Crystal, Symmetry, Case, Method, Remark, Result
tetragonal RuMo8(110) surface, I4/mmm, 6.6 Å film, WC, -, density of states N(E) averaged over approximately EF ± 0.2 eV 1.282 states/eV per atom
tetragonal Zn3WZr4(110) surface, P4/mmm, 7.1 Å film, hybrid DFT (HSE06), -, density of states N(E) averaged over approximately EF ± 0.2 eV 0.833 states/eV per atom
tetragonal Al2IrTi(100) surface, I-4m2, 9.7 Å film, MS-B86bl, -, density of states N(E) averaged over approximately EF ± 0.2 eV 0.608 states/eV per atom
tetragonal AgRh2Zr2(100) surface, P4/mbm, 7.5 Å film, DFT (PBEsol), doubtful, density of states N(E) averaged over approximately EF ± 0.2 eV 0.908 states/eV per atom
cubic SnPdMgLi(110) surface, F-43m, 6.8 Å film, r2SCAN+rVV10, -, density of states N(E) averaged over approximately EF ± 0.2 eV 0.383 states/eV per atom
cubic Ru2TaMg(110) surface, Fm-3m, 6.6 Å film, DFT (r2SCAN), -, density of states N(E) averaged over approximately EF ± 0.2 eV 0.709 states/eV per atom
RhCo3Ni2, P3m1, "(11-20) surface, 6.3 Å film", DFT (r2SCAN), -, density of states N(E) averaged over approximately EF ± 0.2 eV 0.888 states/eV per atom; spin polarization near the Fermi level -64.44 %; maximum atom-resolved spin moment 2.176 μ_B
TiCoAl4, -, "(010) film, about 10 Å thick (on the ordered crystal's own axes), with Ge for the outermost Al", DFT (PBEsol), -, density of states N(E) averaged over approximately EF ± 0.2 eV 0.598 states/eV per atom